crystal; space group; method; mean electron mass [m_e]
PuSeBr; Pmmn, no. 59; r2SCAN+rVV10; 6.90
PbVBr4; C2/m; r2SCAN+U+rVV10; 1.40
NaCu₂UBr₈; P-1, no. 2; r2SCAN+U; 9.40
AmTiSbO₆; P312, no. 149; r2SCAN meta-GGA; 6.30
Sr₃La₂UN₆; C2/m, no. 12; r2SCAN meta-GGA; 2.30
Li₄HoTm₃S₈; R-3m, no. 166; r2SCAN meta-GGA; 0.50
InTiVBr6; C2; r2SCAN+U+rVV10; 7.50
KNpO₃; Pnma, no. 62; r2SCAN meta-GGA; 3.00
double perovskite strontium magnesium molybdate; I4/m, no. 87; r2SCAN meta-GGA; 1.30
C₁₆H₂₀N₂O; C2, no. 5; r2SCAN+rVV10; 2.80
Cs₂Li₂BaBr₆; C2/m, no. 12; r2SCAN+rVV10; 0.43
Ca₂P₂Se₆; R-3, no. 148; r2SCAN+rVV10; 0.91
BaV₈O₁₆; P-1, no. 2; r2SCAN+U; 8.40
calcium pyrophosphate; C2/m, no. 12; r2SCAN meta-GGA; 0.54
SmDyNBrCl₂; C2/m, no. 12; r2SCAN+rVV10; 1.70
Sr₆Nb₂O₁₁; P1, no. 1; r2SCAN meta-GGA; 2.00
KCd₂AlF₈; P2/m, no. 10; r2SCAN meta-GGA; 0.56
La2Mo2O9; P1; r2SCAN meta-GGA; 24.00
MgSc₂HfO₆; R3, no. 146; r2SCAN meta-GGA; 3.80
LiBaYS₃; Cmcm, no. 63; r2SCAN meta-GGA; 0.51
Ba₂CdF₆; Immm, no. 71; r2SCAN meta-GGA; 0.61
Fr₂PCl₇; Fm-3m, no. 225; r2SCAN+rVV10; 0.46
CdSnBrCl₃; Cmcm, no. 63; r2SCAN+rVV10; 0.55
SrPb(OH)₂Br₂; Cm, no. 8; r2SCAN meta-GGA; 0.64
Cd₅TeS₄; R3m, no. 160; r2SCAN+rVV10; 0.13
K₅CmMo₄O₁₆; P2/m, no. 10; r2SCAN meta-GGA; 3.80
Y₃MnGaS₇; P6₃, no. 173; r2SCAN meta-GGA; 2.10
Na3NdTm2Te6; C2/m; r2SCAN+rVV10; 0.46
Cr₂OCl₂; Fddd, no. 70; r2SCAN+U; 3.50
CuPd₃F₉; Cc, no. 9; r2SCAN meta-GGA; 39.00
K2BaS12O12; P2/c; r2SCAN meta-GGA; 12.00
AgIn₅Se₈; P-42m, no. 111; r2SCAN+rVV10; 0.14